Cs3BrCl2 (space group P-3m1) by PET-OMAD-S (machine-learned potential) → volume per atom 35 Å^3/atom